According to rev-vdW-DF2, SiH3N(CH3)2 adsorbed on Ni-terminated δ-Ni2Si(100) (axes b < a < c) precovered with 2.9 PF3 per nm² (1.05 nm² cell) (remark: the layer rearranges into a higher form than its reference, and a lower one may exist; an adsorbed state may be short-lived; it may split as it lands) has a d_max(Si-H) within the adsorbate of 1.75 Å.
At the rev-vdW-DF2 level, Si3H8 adsorbed on Si-terminated Mo3Si(110) precovered with 7.4 Br per nm² (1.35 nm² cell) (remark: it may split as it lands) shows a d_max(Si-H) within the adsorbate of 1.50 Å and an adsorbate Si–Si bond length of 2.35 Å.
At the rev-vdW-DF2 level, Si₃H₈ adsorbed at Ni/Si-terminated NiSi(111) with 1.3 nm⁻² of pre-adsorbed iPr-amd (1.54 nm² cell, iPr-amd: N,N'-diisopropylacetamidinate) (remark: an adsorbed state may be short-lived; only a state on top of the layer, and a chemisorbed one may have been missed; it may split as it lands) shows a d_max(Si-H) within the adsorbate of 1.50 Å and an adsorbate Si–Si bond length of 2.35 Å.
At the rev-vdW-DF2 level, adsorbed SiH₃N(CH₃)₂ on the Si-terminated (111) surface of C54-phase TiSi₂ at a C₆H₆ precoverage of 1.7 nm⁻² (simulation cell of 1.82 nm² in the surface plane) shows a d_max(Si-H) within the adsorbate of 1.77 Å.